First-principles data

r²SCAN+rVV10 run on CsTbTe₂ [P6₃/mmc, #194] finished: formation energy = -1.7 eV per atom
r²SCAN+U run on MgFeO₃ [R3̄, #148] finished: formation energy = -2.0 eV per atom
DFT-r2SCAN run on Mn₂Ni₉Ge [P4/mmm, #123] finished: formation energy = -0.2 eV per atom
r²SCAN+U run on Sc2AlVO6 [R3] finished: formation energy = -3.4 eV per atom
DFT-r2SCAN run on Lu₃CdN [Pm3̄m, #221] finished: formation energy = -1.0 eV per atom
r²SCAN+U+rVV10 run on Mn3OCl5 [P-1] finished: formation energy = -1.6 eV per atom
DFT-r2SCAN run on Ce3ThU2N6 [C2/m] finished: formation energy = -1.7 eV per atom
DFT-r2SCAN run on LaAuCd [P-62m] finished: formation energy = -0.7 eV per atom
r²SCAN+rVV10 run on Rb₃Tl₂Cl₃F₂ [I4/mmm, #139] finished: formation energy = -2.0 eV per atom
DFT-r2SCAN run on LuFe₂B₂ [I4/mmm, #139] finished: formation energy = -0.4 eV per atom
DFT-r2SCAN run on SrCe₂PN₅ [I4/mcm, #140] finished: formation energy = -1.4 eV per atom
r²SCAN+rVV10 run on FeTaNb₂Se₁₀ [Pm, #6] finished: formation energy = -0.7 eV per atom
r²SCAN+rVV10 run on C₈H₇N₃O₄ [P1̄, #2] finished: formation energy = -0.3 eV per atom
DFT-r2SCAN run on ZrPtGe [Pnma, #62] finished: formation energy = -1.1 eV per atom
DFT-r2SCAN run on TiTa2Cr [P4/mmm] finished: formation energy = 0.1 eV per atom
r²SCAN+rVV10 run on AgPd2AuF8 [P-1] finished: formation energy = -1.3 eV per atom
DFT-r2SCAN run on K₅PaF₉ [Cmc2₁, #36] finished: formation energy = -3.4 eV per atom
DFT-r2SCAN run on Sc₂Pd₅Zn [Pbam, #55] finished: formation energy = -0.9 eV per atom
DFT-r2SCAN run on NaNpO₄ [Cmmm, #65] finished: formation energy = -2.5 eV per atom
DFT-r2SCAN run on Ca₂CuUS₅ [Cmc2₁, #36] finished: formation energy = -1.7 eV per atom
DFT-r2SCAN run on Eu3Rh2B2N3 [I4/mmm] finished: formation energy = -1.1 eV per atom
r²SCAN+rVV10 run on hexagonal Rb₃Bi [P6₃/mmc, #194] finished: formation energy = -0.5 eV per atom
r²SCAN+U run on KCe3Br8 [C2/m] finished: formation energy = -2.1 eV per atom
DFT-r2SCAN run on Ho₆Mn₂₃ [Fm3̄m, #225] finished: formation energy = -0.1 eV per atom
DFT-r2SCAN run on SrTe2O6 [P312] finished: formation energy = -1.6 eV per atom
r²SCAN+U+rVV10 run on CrOF [Cmcm, #63] finished: formation energy = -2.6 eV per atom
DFT-r2SCAN run on Sr₆Sb₂O₁₁ [P1, #1] finished: formation energy = -2.7 eV per atom
DFT-r2SCAN run on Ba₂ReO₃N [Cmcm, #63] finished: formation energy = -2.2 eV per atom
DFT-r2SCAN run on TiFePt6 [P4/mmm] finished: formation energy = -0.6 eV per atom
DFT-r2SCAN run on Sr₂CeCu₂S₅ [C2/m, #12] finished: formation energy = -1.7 eV per atom
DFT-r2SCAN run on ZnIr₂Se₄ [Fd3̄m, #227] finished: formation energy = -0.5 eV per atom
r²SCAN+rVV10 run on TlNdSiS₄ [P2₁/m, #11] finished: formation energy = -1.4 eV per atom